First-principles data

Compound, Space group, Case, observed, Theory, Remark, Result
trigonal SiGe, No. 156, -, "Si0.5Ge0.5 (alloy, amorphous): optical gap = 1.45 eV (film, hydrogenated a-Si,Ge:H, about 50 at.% Ge, glow discharge, Tauc plot)", WC, -, theoretical VBM–CBM gap 0.27 eV
hexagonal Ni6BGa2, No. 189, -, -, MACE-MPA-0 (machine-learned potential), -, Hill shear modulus 69.79 GPa; Young's modulus (Voigt–Reuss–Hill average) 184.3 GPa; stiffness matrix element C11 258.0 GPa; stiffness matrix element C12 128.7 GPa; stiffness matrix element C13 143.4 GPa; stiffness matrix element C33 202.5 GPa
rhombohedral Ti2Ge (titanium germanide), No. 166, -, -, GGA-PBE, -, N(E) within ~0.2 eV of EF 0.605 states/eV per atom; Fermi velocity averaged over the Fermi surface 1.920 10⁵ m/s
tetragonal Ba2TiRuO6 (barium titanium ruthenium oxide), No. 123, P = 4 GPa, -, GGA-PBE, -, unit cell dimension a 3.989 Å; lattice parameter c 8.051 Å; theoretical density 6.736 g/cm³; avg. NN distance rNN 2.156 Å; smallest first-neighbour distance of barium 2.821 Å; maximum first-shell Ba–neighbour separation r_max 2.844 Å
orthorhombic Zr2Au2K2PN3, No. 42, -, -, GGA-PBEsol, -, direction-averaged hole mass mh (harmonic mean) 0.254 m_0
rhombohedral CdZnTe2 (cadmium zinc telluride), No. 160, ε_biax = -2% in the (0001) plane, -, PET-OMat-S (machine-learned potential), without LO-TO splitting, highest Γ-point phonon frequency 168 cm⁻¹
hexagonal lanthanum bromide, -, -, -, GGA-PBEsol, -, static k value 9.6
tetragonal BST50, No. 123, ε_biax = -1% in the (110) plane, -, GLLB-SC, -, electron band mass 0.75 m_0
Pt4GeSi3, Pm, -, -, PET-OMat-S (machine-learned potential), -, volume 15.7 A^3/atom
monoclinic TaVO5 (tantalum vanadium oxide), No. 8, -, -, PBEsol0, -, theoretical direct band gap 3.921 eV
rhombohedral SnSi7 (tin silicide), No. 160, -, -, GGA-PBEsol, -, volume 21.6 A^3/atom
Pb2Sn4Se3Te3, P2/m, "-3.6% biaxial strain in the (001) plane, other dimensions held", -, HSE06 hybrid DFT, -, theoretical VBM–CBM gap 0.00 eV